First-principles data

C12H11NO2S (P-1); r²SCAN+rVV10; B/G 2.32; v_l 3.45 km s⁻¹; shear-wave speed c_s 1.81 km s⁻¹; average sound speed v_avg 2.02 km s⁻¹; Debye temperature T_D 277 K; minimum lattice thermal conductivity 0.83 W/mK
Ba₄Au₃Ge₂₀ (Pm3̄n, #223); r2SCAN (remark: metallic, and in good metals electrons carry most of the heat); B/G 2.17; v_l 3.97 km s⁻¹; shear-wave speed c_s 2.12 km s⁻¹; average sound speed v_avg 2.37 km s⁻¹; Debye temperature T_D 246 K; minimum lattice thermal conductivity 0.55 W/mK [observed: Debye temperature 251 K (type-I clathrate, diffraction, powder XRD ADPs)]